At the r²SCAN on HSE06 geometries level, a Na_Ga center in wurtzite gallium nitride (P63mc, #186) (charge +1, spin 3/2, about C3v symmetry, nucleus: Na with 4 N at 2.22 to 2.23 Å, part of the defect, 2.23 Å from the atom with the most spin) shows a ²³Na nuclear quadrupole coupling constant of -1.38 MHz and a spin-up minus spin-down electron count in the atom's Voronoi cell of 0.063 electrons.